DFT results

Fe4Ir in I4/mmm, no. 139 | r2SCAN | magnetic moment 2.44 μB per atom
CsP2N3F2 in P4332 | HSEsol | formation energy -1.49 eV per atom
Ga2O5Zr in P21/c, no. 14 | r2SCAN | formation energy -2.67 eV per atom
FN4SiY3 in P63mc, no. 186 | r2SCAN | formation energy -2.12 eV per atom
ordered Mg0.2Hg0.8Se in I-4m2, no. 119 | r2SCAN+rVV10 | density 7.15 g/cm³ | energy above competing phases 31 meV/atom | cohesive energy 2.30 eV/atom | states at Fermi level 0.00 per eV per atom
BeCu3O4 in P42/mmc, no. 131 | PBE0 | magnetic moment 0.00 μB per atom
Cd2Ga3P3Se2 in Cmc21 | r2SCAN+rVV10 | formation energy -0.56 eV per atom
AuLaO4Ru in Pbcm, no. 57 | r2SCAN | largest atomic moment 0.92 μB | magnetisation 0.00 T | size of the spin polarisation at Fermi level 0.00 % | lead of parallel spins over the best other order -8 meV per magnetic atom